With B3LYP-D4/C-PCM, we obtain for the MoO<sub>2</sub>(OH)-NHMoO<sub>2</sub>OH cluster (model of an oxidised molybdenum nitride surface) at the second transition state of aqueous Mo-N cleavage by H<sub>3</sub>PO<sub>4</sub> (3 further explicit waters, etchant at 1 mol/L, a path on which the metal first binds the new group; at this point: H transfer) a length of the Mo–N bond to the leaving group of 2.210 Å and an unsigned wavenumber of the imaginary mode of 373 cm⁻¹.